Calculated properties

Ca8CoPt (space group Fm-3m) by MACE-MPA-0 (machine-learned potential) => VRH shear modulus G 13.43 GPa, polycrystalline Young's modulus (Hill) 34.23 GPa, maximum phonon frequency at Γ (simulation cell) 208.3 cm^-1, E_mix (ref. Ca4Co and Ca4Pt, both Pm-3m) 9.047 meV/atom, Poisson's ratio (Voigt–Reuss–Hill average) 0.275, polycrystalline longitudinal elastic wave velocity vl 4.018 km/s
RbLiZrF6 (space group P312) by DFT (PBEsol) => VRH shear modulus G 11.11 GPa, polycrystalline Young's modulus (Hill) 28.96 GPa, C11 45.30 GPa, C12 20.48 GPa, C13 14.92 GPa
YAgZnAl2 (space group I4mm) by MACE-MPA-0 (machine-learned potential) => VRH shear modulus G 35.40 GPa, polycrystalline Young's modulus (Hill) 93.27 GPa, C11 107.6 GPa, C12 67.02 GPa, C13 72.85 GPa, C33 131.0 GPa
Li4SnSiS6 (space group Cm) by SevenNet-0+D3(BJ) (machine-learned potential) => VRH shear modulus G 12.42 GPa, polycrystalline Young's modulus (Hill) 33.32 GPa, Poisson's ratio (Voigt–Reuss–Hill average) 0.342, polycrystalline longitudinal elastic wave velocity vl 4.521 km/s, transverse acoustic velocity vT in polycrystalline form 2.216 km/s, θD from elastic constants 272.6 K
TaTi2Mo9 (space group Immm) by EAM (force field) => VRH shear modulus G 103.1 GPa, polycrystalline Young's modulus (Hill) 267.6 GPa, maximum phonon frequency at Γ (simulation cell) 295.8 cm^-1, E_mix (ref. TiMo3 and TaMo3, both Immm) 2.019 meV/atom, Poisson's ratio (Voigt–Reuss–Hill average) 0.297, polycrystalline longitudinal elastic wave velocity vl 6.027 km/s
Cs4AgAuPAs (space group Cm) by PET-MAD-S 1.6 (machine-learned potential) => VRH shear modulus G 8.43 GPa, polycrystalline Young's modulus (Hill) 21.93 GPa, maximum phonon frequency at Γ (simulation cell) 285.6 cm^-1, E_mix (ref. Cs4Ag2PAs and Cs4Au2PAs, both Amm2) -3.760 meV/atom, Poisson's ratio (Voigt–Reuss–Hill average) 0.301, polycrystalline longitudinal elastic wave velocity vl 2.327 km/s
TiRu2CN2 (space group P-3m1) by PET-OMAD-S (machine-learned potential) => VRH shear modulus G 110.8 GPa, polycrystalline Young's modulus (Hill) 292.7 GPa, C11 499.4 GPa, C12 213.7 GPa, C13 182.2 GPa, C33 346.0 GPa
Zn8S6SeTe (space group R3m) by DFT (PBEsol) => VRH shear modulus G 31.89 GPa, polycrystalline Young's modulus (Hill) 83.28 GPa, C11 121.9 GPa, C12 48.96 GPa, C13 42.04 GPa, C33 133.0 GPa